Calculated properties

r2SCAN on r2SCAN+rVV10 geometries run on amorphous SiO2 surface at a coverage of 4.1 OH per nm², surface O atom (bonded to H and Si, and to Mo of the adsorbate; donating an H bond to O; level with the adsorbate-free surface's top heavy atom) beside intact adsorbed MoOCl4, θ = 0.69 nm⁻² (remark: one small patch, and a learned potential made the glass; the surface is metastable, as it has a lower form) finished: ground-state q_Bader(O) = -1.51 e, atoms-in-molecules (AIM) charge on O with the core vacancy present and its charge counted = -0.90 e